Simulation summary

According to ωB97X, BeZn$_{3}$S$_{4}$ [I-42m] (remark: doubtful: it includes the strain energy of another functional's geometry) has an energy difference ΔE with respect to the P-43m phase of -8.22 meV atom⁻¹.